First-principles data

r2SCAN gives HfZr<sub>3</sub>Sn<sub>2</sub>N<sub>2</sub> in P3m1 (remark: doubtful) a near-Fermi-level density of states (DOS, window half-width ≈ 0.4 eV) of 0.459 states/eV per atom. r2SCAN predicts that a Si<sub>Ga</sub> center (11-fold site) in Ti<sub>2</sub>RhGa<sub>3</sub> in P6<sub>3</sub>/mmc (1 in 18) has a near-Fermi-level density of states (DOS, window half-width ≈ 0.4 eV) of 0.519 states/eV per atom. MS0 gives a N<sub>B</sub> center in Pt<sub>3</sub>B<sub>2</sub> in R-3c (1 in 16) a near-Fermi-level density of states (DOS, window half-width ≈ 0.4 eV) of 0.217 states/eV per atom. LDA gives La3ZnIn2 in P-3m1 a near-Fermi-level density of states (DOS, window half-width ≈ 0.4 eV) of 0.876 states/eV per atom. r2SCAN predicts that TaCoNiAl in F-43m has a near-Fermi-level density of states (DOS, window half-width ≈ 0.4 eV) of 0.844 states/eV per atom. TM predicts that AgIn in P6/mmm has a near-Fermi-level density of states (DOS, window half-width ≈ 0.4 eV) of 0.367 states/eV per atom. HSE06 gives TiCo<sub>2</sub>NiSi<sub>2</sub> in P2<sub>1</sub>/m a near-Fermi-level density of states (DOS, window half-width ≈ 0.4 eV) of 0.364 states/eV per atom. r2SCAN gives a V<sub>Ga</sub><sup>0</sup> center (6-fold site) in Pt<sub>6</sub>Ga<sub>8</sub>Si in R-3 (30-atom cell) a near-Fermi-level density of states (DOS, window half-width ≈ 0.4 eV) of 0.210 states/eV per atom. LDA gives an Au<sub>Pd</sub> center (site 1 of 4) in Pd<sub>13</sub>Al<sub>9</sub> in P-3m1 (1 in 26) a near-Fermi-level density of states (DOS, window half-width ≈ 0.4 eV) of 0.308 states/eV per atom. r2SCAN gives CaMg<sub>4</sub>Rh in Pmma a near-Fermi-level density of states (DOS, window half-width ≈ 0.4 eV) of 0.507 states/eV per atom. r2SCAN gives a N<sub>i</sub><sup>0</sup> center in VWRh<sub>6</sub> in P-6m2 (24-atom cell) a near-Fermi-level density of states (DOS, window half-width ≈ 0.4 eV) of 0.724 states/eV per atom. SOGGA gives a La<sub>Sr</sub> center in Sr<sub>2</sub>Pd<sub>6</sub>BSi in R-3m (1 in 8) a near-Fermi-level density of states (DOS, window half-width ≈ 0.4 eV) of 0.391 states/eV per atom. AM05 predicts that a Ga<sub>Hf</sub> center in hafnium diboride in P-3m1 (1 in 18) (remark: doubtful: the k-mesh, or the interpolation on it, may be too coarse) has a near-Fermi-level density of states (DOS, window half-width ≈ 0.4 eV) of 0.084 states/eV per atom. r2SCAN gives W3ZrS6Te2 in Imm2 a near-Fermi-level density of states (DOS, window half-width ≈ 0.4 eV) of 0.372 states/eV per atom. PBEsol gives a Li<sub>Ge</sub> center in Y<sub>5</sub>Ge<sub>3</sub> in P6<sub>3</sub>/mcm (16.7% Li) a near-Fermi-level density of states (DOS, window half-width ≈ 0.4 eV) of 0.845 states/eV per atom. SOGGA11 predicts that a neutral Se vacancy in Ag3SeF2 in Immm (30-atom cell) has a near-Fermi-level density of states (DOS, window half-width ≈ 0.4 eV) of 0.205 states/eV per atom.